Computed values

r2SCAN+rVV10 run on ZnTe (space group F-43m), interstitial K finished: net atomic charge of K from Bader analysis, defect charge state +1 = 0.66 e